Task: estimate the ωB97M-V//ωB97X-D3(BJ) result for gaseous MnO3⁻ (singlet, anion of: manganese trioxide).
Answer: singlet–triplet electronic energy gap (E<sub>T</sub> − E<sub>S</sub>) 0.37 eV

Q: What does r2SCAN+rVV10 give for the removal of one surface atom as SiCl(g) on 4H-SiC(0001) slab with each top Si singly terminated by OH, after one-for-one replacement of OH with Cl to a coverage of 6.1 Cl/nm² (cell area 0.98 nm²) (remark: not checked against measurements; an upper bound; on the hexagonally stacked one of this polytype's two terraces; the starting surface has a lower form)?
A: The removal energy at the easiest site found, with any ligands taken from the surface is 8.86 eV.

Task: estimate the ωB97X-D3(BJ) result for gaseous SnMe2⁺ (doublet, cation of: dimethyltin).
Answer: Hirshfeld charge on Sn 0.85 e, net Hirshfeld charge of each methyl (CH3) ligand 0.08 e, Hirshfeld spin density on Sn 0.64 and Hirshfeld spin population on each methyl ligand 0.18

Task: estimate the HSE06 on r2SCAN+rVV10 geometries result for a freestanding (011)-oriented HfO<sub>2</sub> thin film 6 cation layers thick, cut from the ferroelectric orthorhombic Pca2_1 phase (P along c, adsorption of 1 OH⁻ on the P+ surface and 1 H⁺ on the P− surface per 37 Å²) (remark: not checked against measurements; sensitive to the arrangement of H; the k-mesh can miss a band edge).
Answer: EA (bulk band edge, positive polar face) 2.10 eV and E<sub>vac</sub> − E<sub>CBM</sub>(bulk) at the negative polar face 0.76 eV

Task: estimate the rev-vdW-DF2 result for the elementary step *MoOCl<sub>2</sub> → *MoOCl + *Cl on tetragonal-phase MoSi<sub>2</sub>(110) with mixed Mo/Si termination (remark: this method puts whole depositions too far uphill).
Answer: ΔE of reaction with adsorbates at infinite separation 0.04 eV

Q: What does r2SCAN on r2SCAN+rVV10 geometries give for La substituting for Hf at the 180° domain wall on (010) in ferroelectric orthorhombic (Pca2_1) Hf<sub>0.5</sub>Zr<sub>0.5</sub>O<sub>2</sub> (wall: locally Pbca with tetragonal pattern reversed and polar layers in register, cation order: alternating planes along c, charge: -1, defect position: (0, 0, 0) in nonpolar parent cell, wall area per defect: 53 Å²) (remark: not checked against measurements; uncorrected for its images' field, which can attract the wall)?
A: The defect–wall interaction energy, with attraction counted as positive is 0.080 eV and the magnitude of ΔE between the domains on either side of the wall is 0.000 eV.

Task: estimate the transition-state theory on optB88-vdW//r2SCAN+rVV10 result for the reaction HfCp(NMe2)3 → C11H22HfN3* + H* (by C-H scission; HfCp(NMe2)3 = (cyclopentadienyl)tris(dimethylamido)hafnium) at a full inhibitor layer of CF3COOH (bound by CF3COOH → C2O2F3* + ½ H2; 6.1 per nm²), less one molecule per cell, on bare Cu(111) (1.48 nm² cell, gas at 10 Pa) (remark: not checked against measurements; an unconfirmed saddle; the adsorbed precursor is ionized, so this holds only at about one per cell; the inhibitors move aside, over an unknown barrier; with estimated vibrations).
Answer: Arrhenius activation energy of the reaction from the adsorbed state at 250 °C 0.79 eV and lg(k/s⁻¹) for the reaction starting from the adsorbed state, 250 °C 5.1

Q: What does r2SCAN+rVV10//rev-vdW-DF2 give for the cyclo[CH<sub>2</sub>CH<sub>2</sub>CH<sub>2</sub>CH<sub>2</sub>CH] ring adsorbed on Si-terminated PtSi(011) (b < a < c setting) (remark: the same calculation in rev-vdW-DF2 missed its lab check)?
A: The E<sub>form</sub> using CH<sub>4</sub> gas and H<sub>2</sub> gas as references is 2.87 eV.

Q: What does PBEsol on HSE06 geometries give for a vacancy on the O sublattice in HfSiO<sub>4</sub> [No. 141] (charge +1, spin 1/2, about Cs symmetry, nucleus: Hf with 7 O at 2.06 to 2.22 Å, 3.12 Å from the atom with the most spin) (remark: this charge is never the stable one)?
A: The site spin magnetisation (Voronoi-cell integration) is 0.044 electrons.

Task: estimate the B2GP-PLYP-D3(BJ)//ωB97X-D3(BJ) result for the gas-phase dissociative ionization e⁻ + Zr(NEtMe)4 → Zr(NEtMe)3 + NEtMe⁺ (rearranged) + 2 e⁻ (remark: not checked against measurements).
Answer: E<sub>th</sub> (thermochemical, 0 K) 9.11 eV

Q: What does r²SCAN give for Ca-Ti co-doped wurtzite GaN with 16.7% Ca and 16.7% Ti on the cation sites ((0001) film, biaxial strain ε = 0%, one quasi-random cation arrangement in a Ga<sub>32</sub>Ca<sub>8</sub>Ti<sub>8</sub>N<sub>48</sub> cell) (remark: the same calculation in r2SCAN+rVV10 missed its lab check)?
A: The ε<sub>∞</sub>,⊥ is 6.01 and the optical dielectric constant along the c-axis is 6.14.

Q: What does LAK on r2SCAN geometries give for an O atom (bonded to 2 In and 1 Ga at 1.85 to 2.17 Å) in low-density amorphous InGaZnO<sub>4</sub> (5.24 g/cm³) (pristine structure from quench run 1) (remark: such values missed their lab check; a learned potential made the glass)?
A: The ¹⁷O NMR quadrupolar coupling parameter C_Q is 3.45 MHz.